Calculated properties

* rhombohedral Bi2InAlSe6 (bismuth indium aluminum selenide) (R3m, rhombohedral): optB86b-vdW V/N 26.1 Å^3/atom